Formula, Symmetry, Theory, Result
Y2Ga3, #43, r2SCAN, per-atom electron population of the occupied Y(4d) states 2.0; occupied Y 4d band center relative to the Fermi level -1.97 eV; per-atom electron population of the occupied Ga(4s) states 1.1; occupied Ga 4s band center relative to the Fermi level -6.43 eV; per-atom electron population of the occupied Ga(4p) states 2.2; occupied Ga 4p band center relative to the Fermi level -2.75 eV
Sr2Pt3O9, #197, r2SCAN, magnetisation μ_0M 0.12 T; spin polarisation P(E_F) -93 %